Computed values

| compound | space group | case | theory | remark | result | experiment |
|---|---|---|---|---|---|---|
| 4H-SiC | - | substitutional Pt on the Si site, 4H polytype, charge -2, spin 1, on the hexagonal site of Si, about C3v symmetry, nucleus: Si with 4 C at 1.82 to 1.91 Å, 3.1 Å from the atom with the most spin, mean of 3 alike | r2SCAN on HSE06 geometries | the ground state is unsure; the isotropic part lacks core polarization | isotropic ²⁹Si hyperfine parameter A_iso 4.91 MHz; ²⁹Si anisotropic hyperfine parameter b (with A∥ = a + 2b) -0.40 MHz | - |
| quartz (SiO2) | P3_221 | substitutional S on the O site paired with F at an interstitial site, lowest-energy configuration for each charge state | DD-r2SCAN | not checked against measurements | charge-state transition level (0/−) referenced to the VBM 5.53 eV; pressure coefficient of ε(0/-1) − EV -1 meV/GPa; pressure derivative of the (0/-1) level depth below the conduction-band minimum 130 meV/GPa | - |
| loss of one H atom from adsorbed HCHO to the Ru(0001) surface, leaving HCO* and H*, at a fluorine precoverage of 11.8 atoms per nm² | - | lateral cell area: 1.02 nm² | rev-vdW-DF2 | the barrier may be far too high, as the path may not begin at the reactant's lowest pose | length of the breaking C-H bond in the transition state 1.67 Å; imaginary frequency of the transition state (magnitude, rigid slab) 455 1/cm; net Bader charge of the adsorbate at the transition state 0.25 e; E_ZPE(TS) − E_ZPE(IS) -0.19 eV | - |
| oxygen-deficient Ga-doped rutile TiO2 (2 Ti-site Ga and 1 O vacancy in 8 f.u.) | - | lowest-energy configuration found, (110) film coherently strained to RuO2, space group P1 | r2SCAN+rVV10 | not checked against measurements; for one orientation of the dopants; the film keeps a shear from its dopants' order | in-plane strain imposed via the basal lattice parameter (positive = tensile) -2.50 %; in-plane misfit strain from the c lattice constant (tensile positive) 4.45 % | - |
| α-Al2O3 | - | substitutional Hf on the Al site paired with substitutional La on the Al site, lowest-energy configuration for each charge state | DD-r2SCAN | not checked against measurements | V_rel (q = 0) 30.2 Å^3 | - |
| Nb_2 on fully CH3-terminated Si(111) (one CH3 on each top Si atom) | - | before reaction with the surface | GGA-PBEsol | the same calculation in r2SCAN+rVV10 missed its lab check; rests on an intact structure that is metastable against reacting with the surface | heaped or upright form energy, taken relative to the flat-lying form -0.04 eV | - |
| Ta2C | P-3m1 | Pt migration by the vacancy mechanism, on Ta's site, paired with a vacancy of Ta | PBEsol on r2SCAN geometries | not checked against measurements; activation energies built on it missed their lab check | in-plane migration barrier, (001) plane 2.92 eV; upper bound on the migration barrier for three-dimensional diffusion 5.65 eV; maximum saddle-point energy of the dopant-moving jumps, with the lowest dopant–vacancy pair as zero 2.02 eV | - |
| NaCl | Fm-3m | - | r²SCAN | - | unit-cell edge length a 5.597 Å | a = 5.64 Å (cubic) |
| 3-layer stack of α-In2Se3-type In2S3 (fourfold side up) in AcBbA BaCcB CbAaC stacking | - | bottom-up stacking notation, uppercase anions | LDA | not checked against measurements | lattice parameter fixed to that of the isolated monolayer 3.824 Å | - |
| clean AlN(10-10) surface | - | ordered monolayer of the thiol C4H10S (R-SH → RS* + H*, R = butyl, H* on a surface anion), Γ = 3.24 molecules nm⁻², 1/cell | rev-vdW-DF2 | this kind of calculation missed its lab check; such tilts were far too large | tail tilt angle θ from the surface normal 53 ° | - |
| shorted thin-film capacitor of wurtzite-structured Al0.67Sc0.33N(0001) with Ti-terminated TiN(111) as top and bottom electrodes | - | 8 cation planes thick, ordered alloy with zigzag chains of the rarer cation, rock-salt TiN strained to fit the film, abrupt single-domain model, with 1/3 N removed and 1/3 O added for each outermost cation at its top interface, at the bottom electrode | PBEsol on r2SCAN+rVV10 geometries | the same calculation in r2SCAN+rVV10 missed its lab check; the electrode is strained by up to 5.6%; a band edge may be pinned at the Fermi level; includes any change in the interface's bonding | n-type SBH difference between polarization states (away from minus toward the electrode) -1.06 eV | - |
| rocksalt-structured GaN with 25% of its cation sites taken by Be and 25% by Zr | - | cell and ions relaxed to zero stress, single Ga24Be12Zr12N48 SQS cell | LDA | the same calculation in r2SCAN+rVV10 missed its lab check | energy relative to the wurtzite phase 403.0 meV per formula unit | - |
| AlMe2(OiPr) adsorbed on bare monoclinic HfO2(001) | - | molecular adsorbate, areal density 0.95 nm⁻² | r2SCAN+rVV10 | the surface is metastable, as it has a lower form; at best metastable, as a reacted form is lower in r2SCAN+rVV10; a bond of the surface opens | minimum O-Hf distance between adsorbate O and surface Hf 2.08 Å; minimum Al-O distance between adsorbate Al and surface O 1.79 Å; largest Δr(Al–O) upon adsorption 0.198 Å; largest Δr(C–O) upon adsorption 0.077 Å; largest Δr(Al–C) upon adsorption 0.043 Å | - |
| threefold-coordinated Ga with a dangling bond, bonded to two As and one O, near the interface of Al2O3 on the cation-terminated In0.5Ga0.5As(001) surface | - | 0.5 Å into the In0.5Ga0.5As from interface 2, the lower cation-terminated (001) face of In0.5Ga0.5As against Al2O3, total charge 0, reaction: Ga• + H2S → Ga-SH + H | r2SCAN+rVV10 | one path at one site in one model; the released atom ends up bonded, not free; the end is hardly a minimum; not checked against measurements | FS energy referenced to the separated reactants, neutral dangling bond and gas-phase H2S 0.32 eV | - |
| HfN | Fm-3m | free-standing 0.39 nm thick (111) film, 3 atomic layers, both faces Hf-terminated, 300 K, current along [10-1] | r²SCAN | not checked against measurements; magnetic here, unlike the bulk, perhaps spuriously | ballistic conductance per width G/W at -0.2 eV relative to the Fermi level 4.88 G₀/nm; ballistic conductance per width G/W at -0.1 eV relative to the Fermi level 4.86 G₀/nm; ballistic conductance per width G/W at +0.1 eV relative to the Fermi level 5.21 G₀/nm; ballistic conductance per width G/W at +0.2 eV relative to the Fermi level 5.37 G₀/nm | - |
| amorphous gallium zinc oxide with an atomic Ga:Zn ratio of 2:1 | - | O atom (bonded to 2 Ga and 1 Zn; 3.71 Å from the defect) at interstitial H (charge -1; as a hydroxyl; nearest metals Ga at 2.4 Å, Ga at 2.4 Å, Ga at 2.7 Å, Zn at 2.8 Å and Ga at 3.1 Å) | HSE06 on r2SCAN geometries | such values missed their lab check; a learned potential made the glass; metals trap two of the electrons; includes a lasting rearrangement of the glass | C_Q(¹⁷O) 5.55 MHz | - |
| single Cl atom inserted into amorphous W2N | - | one model cell, minimum-energy site, neighbouring W atoms at 2.33, 2.43, 2.54, 2.54 and 2.55 Å, no ZPE | PBEsol on rescaled r2SCAN geometries | not checked against measurements; the glass itself settled at a site, which makes this unsure; a cell of the glass isn't fully settled; a most stable site has a host atom moved to another place, and a lower one may have been missed; a learned potential made the glass | ΔE_sol per atom from Cl2(g) at the lowest-energy site -0.04 eV | - |
| hydroxylated wurtzite ZnO(0001), with 5.6 bridging OH per nm² | - | Si atom (in C4H13N2Si; bonded to H and 2 N, and to O of the surface) of the adsorbed product of the step O-H* + SiH(NMe2)3 → O-SiH(NMe2)2* + HNMe2, coverage 0.92 per nm² | HSE06 ΔSCF on r2SCAN+rVV10 geometries | not checked against measurements; the slab has an unscreened polarization field; the product may have lower forms | Si 2p3/2 core-level binding energy shift relative to Si bonded to H and 3 N in SiH(NMe2)3 vapor -1.52 eV | - |
| cubic La2O3 | - | Ru at an interstitial site, Δμi = 0 for all elements, relative to the elemental phases | HSE06 | a lower state may be missing; a hybrid suits this metal reservoir poorly; not checked against measurements | formation energy (charge 0, Fermi level at VBM) 4.01 eV | - |
| reaction Ni(CH2CHCH)* → Ni* + CH2CHCH* on Ni/Si-terminated NiSi(010) (axes b < a < c) | - | - | RPBE//rev-vdW-DF2 | this method puts whole depositions too far uphill | reaction energy relative to isolated adsorbed species, without coadsorbate interactions 0.03 eV | - |
| NH2/NH-terminated β-Si3N4(0001) (6.0 NH2 nm⁻², 6.0 NH nm⁻²) | - | band of the rock of NH2 bonded to Si (the higher in wavenumber of 2 such; one mode per cell) at the reacting site after the step Ru(dmbd)(CO)3 → Ru(dmbd)(CO)2* + CO (dmbd = 2,3-dimethylbutadiene), A_cell = 1.5 nm² | GGA-PBEsol | not checked against measurements; the product may have lower forms; less sure, as it couples to atoms that were held | out-of-plane IR intensity per cell 2.1 km/mol | - |
| Gd:HfO2 in the antipolar Pbca phase, 6.25 cation% Gd, with compensating V_O on 1.56% of O sites | - | in-plane lattice fixed to the polar phase's (001) plane at -3% biaxial strain, most stable orientation of this phase, one Hf30Gd2O63 special quasirandom structure | r2SCAN+rVV10 | - | average QTAIM atomic charge of Gd 2.20 e; average QTAIM atomic charge of Hf 2.72 e; average QTAIM atomic charge of O -1.36 e | - |
| the reaction Rh(cod)(Cp)* → Rh(cyclo[CH2CH2CHCHCH2CHCHCH])(Cp)* + H* on Rh(111) precovered with 7.6 O per nm² | - | 1.57 nm² cell, cod: 1,5-cyclooctadiene | r2SCAN+rVV10//rev-vdW-DF2 | the same calculation in rev-vdW-DF2 missed its lab check on clean surfaces' barriers; the layer rearranges into a higher form than its reference, and a lower one may exist; the layer has a lower arrangement that the search missed; the search may have missed a lower arrangement of the layer; the slab's lower magnetic state isn't used | activation energy from the adsorbed reactant 0.93 eV | - |
| bare GaP(110) | - | etch step (*Cl)(*PCl)GaCl2 → the surface without it + GaCl3(g) (GaCl3 leaving; once the site has reacted with 3 Cl2), 1.25 nm² cell | r2SCAN+rVV10 | not checked against measurements | E_rxn to the isolated products 1.26 eV | - |
| SiHI2* on Si-terminated Mo3Si(110) precovered by CO* at 3.0 nm⁻² | - | lateral cell area: 1.35 nm² | RPBE//rev-vdW-DF2 | the same calculation in rev-vdW-DF2 missed its lab check on clean surfaces | ΔE_form with HI, SiH4 and H2 gases as the energy reference -2.04 eV | - |
| bare InP(110) | - | band of the symmetric Si-C stretch of CH3 bonded to Si (one mode per cell) at the reacting site after the step SiMe3(NMe2) → SiMe3* + NMe2*, 1.5 nm² cell | rev-vdW-DF2 | the product may have lower forms | harmonic frequency ω 609 1/cm | - |
| polar Pca2₁ phase of ZrO2 with 6.25 cat.% Ca and 6.25 cat.% Mo | - | cell and ions relaxed to zero stress, single Zr28Ca2Mo2O64 SQS cell | r2SCAN+rVV10 | - | average QTAIM atomic charge of Ca 1.59 e; average QTAIM atomic charge of Zr 2.69 e; average QTAIM atomic charge of Mo 2.85 e; average QTAIM atomic charge of O -1.31 e | - |
| reaction MoH2Cp2* + O* → MoH2(cyclo[CCHCHCHCH])(Cp)* + OH* on Mo(110) precovered with 6.8 O per nm² | - | lateral cell area: 1.75 nm² | harmonic transition-state theory on RPBE//rev-vdW-DF2 | an adsorbate's ring lies on the surface, and has nearly left its metal; may be too fast, as any rise to the separated fragments isn't counted | log10 of the site-normalized forward rate constant in s⁻¹ at unit coverages, 200 °C -3.3; log10 of the site-normalized forward rate constant in s⁻¹ at unit coverages, 300 °C -0.5; log10 of the site-normalized forward rate constant in s⁻¹ at unit coverages, 400 °C 1.6 | - |
| cubic diamond (C) | - | substitutional B paired with a C interstitial, lowest-energy configuration for each charge state | HSE06 | the spin is unsure | lowest principal value of the elastic dipole tensor for q = -1, EF = E_VBM (positive = expansive) 21.2 eV; P2 (principal elastic dipole components ordered P1 ≤ P2 ≤ P3, positive = expansive), q = -1, EF = E_VBM 21.9 eV; elastic dipole tensor, max. principal value (q = -1, EF at VBM, > 0 for expansion) 65.8 eV | - |
| SiH2I2 adsorbed on the Si-terminated (112) surface of tetragonal WSi2 precovered with Si at 14.5 nm⁻² | - | lateral cell area: 1.24 nm² | RPBE//rev-vdW-DF2 | the same calculation in rev-vdW-DF2 missed its lab check on clean surfaces; the surface itself rearranges; the layer rearranges into a lower form than its reference; an adsorbed state may be short-lived; the search may have missed a lower arrangement of the layer | adsorption energy E_ads (negative = bound) 0.10 eV; change in adsorption energy relative to the clean surface (positive = weaker binding) -0.08 eV | - |
| Ir(111), with a quarter layer of O in fcc hollows (2×2) | - | band of the C-C stretch of CH bonded to two C, Ir and Pt (mixed with the C-C stretch of CH bonded to two C and Pt; bend of CH bonded to two C, Ir and Pt; one mode per cell) at the reacting site after the step Pt(MeCp)Me3 → C9H15Pt* + H* (Pt(MeCp)Me3 dissociates at a C-H bond of the ring's methyl), A_cell = 1.0 nm² | r2SCAN+rVV10 | the product may have lower forms | average length of the bonds undergoing the stretching vibration 1.484 Å; longitudinal Cartesian force constant between the bonded atoms 18.2 eV/Å²; proportion of the band due to the named motion 30 % | - |
| bilayer WSSe along the AbA BcB → AbA CaC sliding path (bottom layer S-W-Se, top layer Se-W-S, read upward) | - | under +4% biaxial strain, stacking listed bottom to top, anions in uppercase | r2SCAN+rVV10 | this method missed its lab check | shear soliton width (Frenkel-Kontorova model) 4.02 nm | - |